formula  symmetry  system  functional  remark  result
LaAu2GaSn  P4/nmm  -  MS1  doubtful: it includes the strain energy of another functional's geometry  ΔHf -0.82 eV/atom
divanadium pentoxide  P2_1/c  nanosheet, 2 layers  SevenNet-l3i5+D3(BJ) (machine-learned potential)  -  cleavage energy Ecl 0.37 J m-2